Computed values

ZnTe, Pd interstitial, at the chemical-potential limit giving the lowest formation energy, Δμ(Pd) = -0.44 eV (elemental reference)
functional: r2SCAN+rVV10 with HSE06 band edges
remark: a lower state may be missing; not checked against measurements
E_f(q = +1, E_F = E_VBM): 1.09 eV
E_f(q = 0, E_F = E_VBM): 1.28 eV
energy of defect formation with the Fermi level at the gap centre: 1.28 eV

amorphous Ga-Zn oxide (Ga:Zn = 1:1), O atom (bonded to 2 Ga and 1 Zn at 1.87 to 1.95 Å), defect-free, quenched sample 7
functional: LAK on r2SCAN geometries
remark: such values missed their lab check; a learned potential made the glass
electric quadrupole coupling constant C_Q of the O-17 nucleus: 5.22 MHz

arsenic vacancy (V_As) in the vicinity of the HfO2/GaAs(110) interface, IF 1, upper (110) GaAs face against HfO2, depth 7.1 Å in GaAs, NN: 4 Ga
functional: HSE
remark: one site in one model
net spin magnetic moment in charge state 0: 1 μB
shortest Ga-Ga distance across the vacancy in charge state 0: 2.80 Å
largest local magnetic moment by Hirshfeld analysis, on Ga, charge state 0: 0.34 μB

clean (-111)-oriented monoclinic ZrO2 surface, surface O atom (bonded to 3 Zr, and to Mg of the adsorbate; 0.6 Å below the adsorbate-free surface's top heavy atom; one of 2 alike) beside intact adsorbed MgCp2, at a coverage of 0.75/nm²
functional: r2SCAN+rVV10
remark: partly dissociated, with a bond stretched by over 18%
minimum bond distance r_min(O–Zr): 2.15 Å
max. O-Zr bond distance: 2.38 Å
surface–adsorbate O–Mg bond length: 2.12 Å

Mo2C (Pbcn, orthorhombic), N at a vacancy trap on the C sublattice, N adjacent to 6 Mo
functional: r²SCAN
smallest ħω of the three localized N modes in a rigid host lattice: 58 meV
N vibrational energy ħω (middle of three modes, frozen host lattice): 66 meV
highest of the three localised-mode energies of nitrogen (frozen host): 66 meV

reaction dmap* → CH3N(CH3)CH2C(CH3)O* + H* on Al/Ni-terminated NiAl(110) precovered with 6.4 O per nm², 0.94 nm² cell, dmap: 1-dimethylamino-2-propoxide
functional: harmonic transition-state theory on rev-vdW-DF2
remark: this method missed its lab check on clean surfaces' barriers; the surface itself rearranges; the layer rearranges into a higher form than its reference, and a lower one may exist; the barrier may be too high, as the path starts above the reactants' lowest state; the search may have missed a lower arrangement of the layer
log10 of the reverse rate coefficient in s⁻¹ per surface site at 300 °C, for unit coverages of the reacting species: 8.4

wurtzite-type AlN with indium substituted on 8.33% and lutetium on 8.33% of the cation sites, fully relaxed, one Al40In4Lu4N48 SQS, uniform switching through the layered hexagonal (P6_3/mmc) structure
functional: r²SCAN
remark: the same calculation in r2SCAN+rVV10 missed its lab check; real films switch at far lower fields
intrinsic coercive field from max. dE/dP along the path, forward switching: 32.1 MV/cm
backward intrinsic coercive field (maximum-slope estimate from the switching path): 31.3 MV/cm

CdI2-type ZnCl2 layer stacked antiparallel on HfS2 in the AbC BaC configuration, anion positions in capital letters, lowest plane first, strained to remove the lattice mismatch
functional: HSE06-D3(BJ) on r2SCAN+rVV10 geometries
remark: not checked against measurements
ΔV (top vacuum − bottom vacuum): 40.2 mV

Si3N4 on the polar faces of Al0.25Ga0.75N, Si atom (bonded to 3 N at 1.64 to 1.69 Å; 2.1 Å from the defect's centre; 1.8 Å into the amorphous Si3N4 from the interface at the metal face (0001) of Al0.25Ga0.75N) at an N vacancy (charge +3; 1.2 Å into the amorphous Si3N4 from the interface at the metal face (0001) of Al0.25Ga0.75N) in a stack
functional: HSE06 ΔSCF
remark: atoms' shifts narrowly missed their lab check; one small model of the interface; the frozen core made Si's shifts 12% too large in test molecules
Si 2p BE shift vs. the same atom without the defect: 2.06 eV

h-BN (P6_3/mmc, hexagonal), vacancy-C pair (V_B–C_B), at the measured lattice, charge 0, spin 1, about Cs symmetry, nucleus: B with 3 N at 1.40 to 1.45 Å, 1.4 Å from the atom with the most spin
functional: HSE
remark: not fully relaxed; in a test radical the isotropic part was over 25% off the all-electron value
boron-11 hyperfine tensor eigenvalue closest to zero: 2.64 MHz
boron-11 HFC principal value (second largest in magnitude): -6.27 MHz
largest-magnitude principal value of the ¹¹B hyperfine tensor: -9.48 MHz
part of the ¹¹B hyperfine constant a_iso due to core-electron spin polarization: 0.32 MHz

bare (110) face of RuAl, surface Ru atom (bonded to 6 Al and 4 Ru, and to Pt of the adsorbate; level with the adsorbate-free surface's top heavy atom) beside intact adsorbed Pt(MeCp)Me3, at a coverage of 1.00/nm²
functional: r2SCAN ΔSCF on r2SCAN+rVV10 geometries
remark: its lab check passed, but had no case like this; partly dissociated, with a bond stretched by over 18%; at best metastable, as a reacted form is lower
Ru 3d5/2 chemical shift referenced to the substrate's own Ru 3d5/2 line: 0.09 eV
Ru 3d5/2 core-level shift excluding final-state screening, relative to the same line of the substrate: 0.25 eV
final-state contribution to the Ru 3d5/2 core-level shift relative to the substrate peak: -0.16 eV

GaP (space group F-43m) doped with Zn to 1.5×10²¹ cm⁻³ (6.25% substitution of Ga), periodic dopants in the neutral charge state, lattice vectors of the r2SCAN-relaxed undoped host, spin-orbit effects omitted
functional: TASK on r2SCAN geometries
remark: not checked against measurements
cell volume times rms matrix element of the dopant potential between valence states separated by 0.81 Å⁻¹ and lying 0.29 eV from the band edge: 67 eV Å³

beta-Ga2O3, Re dopant on a Ga site, charge +3, spin 1/2, on the Ga site with 6 O at a mean 2.00 Å, about Cs symmetry, nucleus: Ga with 4 O at 1.81 to 1.94 Å, 3.53 Å from the atom with the most spin, mean of 2 alike
functional: HSE
remark: the isotropic part lacks core polarization
principal value of A(⁶⁹Ga) closest to zero: 8.33 MHz
⁶⁹Ga principal hyperfine coupling constant (second largest in magnitude): 8.39 MHz
⁶⁹Ga A-tensor eigenvalue of largest magnitude: 11.3 MHz

Ba-doped m-Hf0.25Zr0.75O2 (P21/c), 6.25 cat% Ba, with 3.12% compensating O vacancies, stress-free, Zr23Hf7Ba2O62 SQS supercell, one configuration
functional: r²SCAN
remark: not checked against measurements
energy referenced to the polar Pca21 structure: -25.5 meV per formula unit

bare θ-TaN(0001), ending in Ta, ordered monolayer of the phosphonic acid C6H7O3P (R-PO(OH)2 → RPO3H* + ½ H2, R = phenyl)
functional: r2SCAN+rVV10 on rev-vdW-DF2 geometries
remark: not checked against measurements; the uncoated surface has a lower, rebuilt form; a small difference, which magnifies errors; at one density or more, not every molecule is bonded to the surface; at one density or more, a ring has leant over, and binds through its carbons; at one density or more, a proton has passed between the heads, so the equation gives their average form; at one density or more, a packing that reacted further is lower, so the layer may not last
reaction energy ΔE_r per molecule inserted into the monolayer (from 3.36 to 3.84 molecules/nm², negative if downhill): -8.1 eV

α-Al2O3 (R-3c), Ge on Al's site next to Zn on Al's site, charge +1, spin 1/2, about C1 symmetry, nucleus: O with 3 Al at 1.85 to 1.95 Å and 1 Zn at 1.93 Å, 2.7 Å from the atom with the most spin
functional: DD-PBE0 on HSE06 geometries
Fermi contact hyperfine coupling a_iso of ¹⁷O: -25.8 MHz
¹⁷O anisotropic HFCC A_aniso (A∥ = A_iso + 2A_aniso): -26.9 MHz
C_Q(¹⁷O): -4.05 MHz
Voronoi atomic spin population ρ: 0.155 electrons

Sc impurity at the bcc-Mo Σ11(332)[1-10] STGB, Mo-site substitution at the loosest site, GB area per solute 0.93 nm²
functional: r²SCAN
remark: this method missed its lab check
E_seg vs. substitutional solute in bulk Mo (E_seg < 0: segregation favored): -0.55 eV

Ag diffusion along the coincidence interface of Ir(111) with O-terminated α-quartz SiO2(0001), matched at 13:4 surface cells, rotated by 13.9°, SiO2 strained by -0.4% and -0.4%
functional: GGA-PBEsol
remark: the same calculation in r2SCAN missed its lab check; an idealized interface
segregation energy from the Ir lattice interior, most stable bulk site as reference (negative = stable segregation): -1.64 eV

AlN (F-43m), in shear on (111) along [-1-12], other stresses relaxed
functional: r²SCAN
strain perpendicular to the slip plane at a shear strain of 1.4%: 0.0 %
strain perpendicular to the slip plane at a shear strain of 3.5%: 0.0 %
strain perpendicular to the slip plane at a shear strain of 7%: 0.1 %
strain perpendicular to the slip plane at a shear strain of 10.5%: 0.2 %
strain perpendicular to the slip plane at a shear strain of 14%: 0.5 %
strain perpendicular to the slip plane at a shear strain of 17.5%: 0.8 %

hcp-Zr symmetric tilt GB, GB plane (11-25), tilt axis [1-100]
functional: RPBE
remark: the same calculation in r2SCAN missed its lab check; may depend on the cell's size; the boundary is a wide layer
E_GB: 0.663 J m-2

CdTe, Mg dopant on a Cd site, dopant-favourable growth limit, (Δμ_Mg, Δμ_Cd) = (-1.02, 0) eV with respect to the elements
functional: r2SCAN+rVV10 with HSE06 band edges
remark: not checked against measurements
E_f(q = 0, E_F = E_VBM): 0.02 eV
energy of defect formation with the Fermi level at the gap centre: 0.02 eV

elementary step HCOOH* → HCOO* + H* on Ru(10-15) precovered with 1.8 cyclopentadienyl groups per nm², periodic surface cell of 1.69 square nanometres
functional: harmonic transition-state theory on rev-vdW-DF2
remark: this method missed its lab check on clean surfaces' barriers
log10 of the forward rate constant in s⁻¹ at 200 °C: 12.1
log10 of the forward rate constant in s⁻¹ at 300 °C: 12.4
log10 of the forward rate constant in s⁻¹ at 400 °C: 12.7
log10 of the reverse rate coefficient in s⁻¹ per surface site at 300 °C, for unit coverages of the reacting species: -1.9

molybdenite (MoS2) (P6_3/mmc, hexagonal), O-N pair (O_S–N_S), 2H polytype, at the measured lattice, charge -1, C3v symmetry, local vibrational mode: the 2nd highest of 3, 2-fold degenerate
functional: r²SCAN
KE(defect N)/KE(mode): 0.87
KE(defect O)/KE(mode): 0.03
mode KE fraction on one Mo at 2.02 Å from defect N (max. of 3 values): 0.03
fraction of the mode's kinetic energy on a Mo atom 2.02 Å from the defect's N atom (2nd largest fraction among 3 such atoms): 0.03
mode KE fraction on one Mo at 2.02 Å from defect N (3rd highest of 3 values): 0.03

ZrO2:In (Pca2₁, 6.25% cation-site substitution, 1.56% of O sites vacant for charge balance), polar-phase (111) in-plane lattice, ε_∥ = +2%, this phase in its lowest-energy epitaxial orientation, single quasirandom Zr30In2O63 supercell
functional: LDA
remark: not checked against measurements
smallest pseudocubic lattice constant: 5.064 Å
second-longest pseudocubic lattice parameter: 5.072 Å
largest pseudocubic lattice parameter: 5.261 Å